{"formula": "NaAgF3", "sg": "Pnma", "xc": "r2SCAN", "largest atomic moment [μB]": 0.51, "magnetisation [T]": 0.00, "lead of parallel spins over the best other order [meV per magnetic atom]": -43}